DFT results

Task: estimate the r²SCAN+rVV10 with HSE06 band edges result for Fm-3m RbCl(100) on F-43m BAs(110).
Answer: valence band offset ΔE_v (positive if lower in BAs) -1.86 eV and conduction band offset ΔE_c (positive if lower in BAs) 2.68 eV

Q: What does r²SCAN+rVV10 with HSE06 band edges give for the SiGe(110) [F4̄3m]/FeS₂(100) [Pa3̄] heterojunction?
A: The valence band offset ΔE_v (positive if lower in FeS₂) is 1.60 eV and the conduction band offset ΔE_c (positive if lower in FeS₂) is 0.365 eV.

Q: What does r²SCAN+rVV10 with HSE06 band edges give for the MgAl₂O₄(100) [Fd3̄m]/Mg₂NF(001) [I4₁/amd] heterojunction?
A: The valence band offset ΔE_v (positive if lower in Mg₂NF) is -2.52 eV and the conduction band offset ΔE_c (positive if lower in Mg₂NF) is 1.08 eV.

Task: estimate the r²SCAN+rVV10 with HSE06 band edges result for the CaS(100) [Fm3̄m]/Sr₃Ti₂O₇(001) [I4/mmm] heterojunction.
Answer: valence band offset ΔE_v (positive if lower in Sr₃Ti₂O₇) 1.49 eV and conduction band offset ΔE_c (positive if lower in Sr₃Ti₂O₇) 1.43 eV

Task: estimate the r²SCAN+rVV10 with HSE06 band edges result for C2/c Ba2ZnO3(010) on F-43m InP(110).
Answer: valence band offset ΔE_v (positive if lower in InP) -0.138 eV and conduction band offset ΔE_c (positive if lower in InP) 2.95 eV

Task: estimate the r²SCAN+rVV10 with HSE06 band edges result for Fm-3m CsF(100) on Pm-3m BaSnO3(100).
Answer: valence band offset ΔE_v (positive if lower in BaSnO₃) -2.34 eV and conduction band offset ΔE_c (positive if lower in BaSnO₃) 2.42 eV

Task: estimate the r²SCAN+rVV10 with HSE06 band edges result for the Se(101̄0) [P3₁21]/BaAgSb(101̄2) [P6₃/mmc] heterojunction.
Answer: valence band offset ΔE_v (positive if lower in BaAgSb) -1.48 eV and conduction band offset ΔE_c (positive if lower in BaAgSb) -0.258 eV

Q: What does r²SCAN+rVV10 with HSE06 band edges give for P3221 SiO2(10-10) on F-43m AlP(110)?
A: The valence band offset ΔE_v (positive if lower in AlP) is -2.73 eV and the conduction band offset ΔE_c (positive if lower in AlP) is 2.87 eV.

Task: estimate the r²SCAN+rVV10 with HSE06 band edges result for the MgPdF₆(0001) [R3̄]/Al₂O₃(0001) [R3̄c] heterojunction, coincidence cell 2.
Answer: valence band offset ΔE_v (positive if lower in Al₂O₃) -2.32 eV and conduction band offset ΔE_c (positive if lower in Al₂O₃) -6.28 eV

Task: estimate the r²SCAN+rVV10 with HSE06 band edges result for the Li₂Te(111) [Fm3̄m]/B₆O(101̄1) [R3̄m] heterojunction, coincidence cell 2.
Answer: valence band offset ΔE_v (positive if lower in B₆O) 0.0853 eV and conduction band offset ΔE_c (positive if lower in B₆O) 0.201 eV

Task: estimate the r²SCAN+rVV10 with HSE06 band edges result for the Bi₂O₃(010) [P2₁/c]/Nb₂O₅(100) [C2/c] heterojunction.
Answer: valence band offset ΔE_v (positive if lower in Nb₂O₅) 0.977 eV and conduction band offset ΔE_c (positive if lower in Nb₂O₅) -0.0692 eV

Task: estimate the r²SCAN+rVV10 with HSE06 band edges result for the BaMgF₄(010) [Cmc2₁]/BaZnOS(010) [Cmcm] heterojunction.
Answer: valence band offset ΔE_v (positive if lower in BaZnOS) -4.54 eV and conduction band offset ΔE_c (positive if lower in BaZnOS) 1.54 eV

Task: estimate the r²SCAN+rVV10 with HSE06 band edges result for the NaCl(100) [Fm3̄m]/SiO₂(001) [P4₁2₁2] heterojunction.
Answer: valence band offset ΔE_v (positive if lower in SiO₂) 1.58 eV and conduction band offset ΔE_c (positive if lower in SiO₂) 0.705 eV

Q: What does r²SCAN+rVV10 with HSE06 band edges give for the HfO₂(011) [Pbca]/LiCoO₂(0001) [R3̄m] heterojunction?
A: The valence band offset ΔE_v (positive if lower in LiCoO₂) is -0.614 eV and the conduction band offset ΔE_c (positive if lower in LiCoO₂) is 1.14 eV.

Q: What does r²SCAN+rVV10 with HSE06 band edges give for Pm-3m KMgF3(100) on Fm-3m NaCl(100)?
A: The valence band offset ΔE_v (positive if lower in NaCl) is -2.25 eV and the conduction band offset ΔE_c (positive if lower in NaCl) is 0.860 eV.

Task: estimate the r²SCAN+rVV10 with HSE06 band edges result for the MgO(100) [Fm3̄m]/CuBSe₂(110) [I4̄2d] heterojunction.
Answer: valence band offset ΔE_v (positive if lower in CuBSe₂) -1.06 eV and conduction band offset ΔE_c (positive if lower in CuBSe₂) 3.29 eV